Calculated properties

We ran PBE+D3(BJ) on a 2D sheet of orthorhombic vanadium(III) oxide bromide (VOBr) in Pmmn, orthorhombic (1 layer) and found that its near-Fermi-level density of states (DOS, window half-width ≈ 0.2 eV) is 0.776 states/eV per atom, its spin polarization P close to the Fermi level is 100 % and its largest atomic spin magnetic moment is 1.498 μ_B. When the (0001) surface of alpha-quartz silicon dioxide in P3_121, trigonal (5.5 Å film) is calculated with DFT (PBE), the EA is 4.65 eV. When SiO2 (amorphous) is measured, the electron affinity is 0.9 eV (298 K).